Computed values

We ran PBEsol on HSE06 geometries on the (W_Hf + Y_Hf) complex in ZrHfO₄ (Pc) (polar orthorhombic phase, Hf and Zr in alternate (001) planes, charge 0, spin 1/2, about C1 symmetry, nucleus: Hf with 7 O at 2.08 to 2.22 Å, 3.75 Å from the atom with the most spin) (remark: hardly checked against measurements for such a metal; the isotropic part lacks core polarization) and found that its A_iso(¹⁷⁷Hf) is 1.31 MHz and its dipolar ¹⁷⁷Hf hyperfine coupling constant T (A∥ = a_iso + 2T) is 0.29 MHz.